Simulation summary

- Ge, doped with 10^20.15 cm⁻³ Ga, grown at 900 °C: VASP (PBEsol) (remark: in holes, at the solubility limit) log10 of the maximum achievable doping in cm⁻³ 20.96
- SnS grown at 700 °C (anion share 1) with Na at a doping level of 10^19.95 cm⁻³: HSE (33% exact exchange) defect energies in mass action (remark: in holes, at the solubility limit) log10 of the maximum achievable doping in cm⁻³ 20.23
- SnSe grown at 320 °C (anion share 1) with Na at a doping level of 10^18.25 cm⁻³: HSE (33% exact exchange) defect energies in mass action (remark: in holes, at the solubility limit) log10 of the maximum achievable doping in cm⁻³ 18.87
- GaSb grown at 630 °C (anion share 0.7) with Be at a doping level of 10^18.4 cm⁻³: our DFT code (r2SCAN) (remark: in holes, at the solubility limit) log10 of the maximum achievable doping in cm⁻³ 20.47